wurtzite ZnO, F–Na defect pair (F_{O}–Na_{Zn}), charge 0, atom: Na with 3 O at 2.16 to 2.18 Å and 1 F at 2.19 Å, part of the defect
functional: HSE06 ΔSCF on r2SCAN geometries
remark: such values missed their lab check, which had only other elements
Na 1s binding energy minus that of sodium substituting for zinc in charge state -1: 0.97 eV